First-principles data

| Formula | Symmetry | System | Theory | Remark | Result |
|---|---|---|---|---|---|
| hexagonal NaCaAlF6 | P-6c2 | ion: Ca, by: vacancy, directions: 1 | r²SCAN (on a learned potential's structures, which DFT didn't relax again where its forces were small, with any size correction from that potential's own relaxations) | - | Ca migration energy E_m (vacancy mechanism) 1.19 eV |
| Hf2MoIn | Fm-3m | - | r²SCAN | - | volume per atom 19.7 Å3/atom |
| BS | P-3m1 | - | HSE06 | - | E_form -0.47 eV/atom |
| monoclinic Y2Te3 | P21/m | - | r²SCAN+rVV10 | - | net magnetization 0.00 μB/atom |
| LaAgAs2 | P4/nmm | - | GGA-PBEsol | - | net magnetization 0.00 μB/atom |
| monoclinic Ta2Ni5 | C2/m | - | GGA-PBE | - | computed E_gap 0.00 eV |
| alpha-USi2 | - | - | r²SCAN | the magnetic order is undecided | largest atomic magnetic moment 2.14 μ_B; μ_0M_s 0.00 T; unsigned degree of spin polarisation at E_F 0.0 %; energy by which FM order is favored over the best competing order -2 meV per magnetic atom |
| tetragonal RbLi2BP2 | I4/mmm | - | LAK | - | calculated density 2.21 g cm⁻³ |